First-principles data

- BAl3P2As2 in P3m1, neutral Al-on-As antisite (next to 1 Al and 3 B), 32-atom cell, from the pure elements: MACE-MPA-0+D3(BJ) (machine-learned potential) defect formation energy 0.70 eV
- face-centered cubic Pd, Ag_Pd center, 1 in 27: PBE a-axis lattice constant 3.950 Å, mean distance between the dopant and its 12 nearest neighbours 2.800 Å, per-atom volume change ΔV/V_0 0.541 %
- CaS in R-3m, No. 166, under +1.2% of biaxial strain in the (111) plane: HSE06@PBE theoretical largest eigenvalue gap in the neighborhood of the Fermi level 3.566 eV, theoretical E_LUMO − E_HOMO 3.566 eV; vs experimental value: unstrained CaS (Fm-3m): band gap 4.4 eV (indirect)
- Hf4ZrC5 in C2/m, (100) surface, 18.9 Å film: PBEsol work function Φ 3.86 eV
- Sc4InN5(001) in I4/m, No. 87, 4.5 Å film: PET-OMat-S (machine-learned potential) E_surf 0.98 J/m^2
- La2Sb in I4/mmm, No. 139, As_Sb center, 1 in 10: r2SCAN (remark: doubtful: it includes the strain energy of another functional's geometry) substitution energy -0.17 eV
- SnGeSeTe(11-20) in R3m, No. 160, 8.4 Å film: PBEsol electron affinity χ 4.11 eV
- HfTiN2BrCl in Pm, No. 6: SevenNet-0+D3(BJ) (machine-learned potential) ΔH_f -1.77 eV/atom